At the rev-vdW-DF2 level, the step Al(N(CH3)2)* → Al* + N(CH3)2* on the (111) face of Al3Sc, Al/Sc-terminated shows a transition-state Al–N bond length for the bond being broken of 2.82 Å, a ν_imag of the transition state (magnitude, slab frozen) of 123 cm-1, a Bader charge on the adsorbate in the transition state (net) of -0.37 e and a ZPE(TS) − ZPE(reactant state) of -0.04 eV.